Simulation summary

formula & system & functional & remark & log10 of the reaction probability per collision from the gas (300 °C, if the layer doesn't block it) \\
\hline
adsorbed (CH3)2NNH2 splitting into adsorbed N(CH3)2 and NH2 on Ir(111) predosed with 1.9 (EtCp) per nm² & 1.61 nm² cell & harmonic transition-state theory on r2SCAN+rVV10//rev-vdW-DF2 & the same calculation in rev-vdW-DF2 missed its lab check on clean surfaces' barriers; any barrier to entering the layer is left out; may be too fast, as any rise to the separated fragments isn't counted & 0.0 \\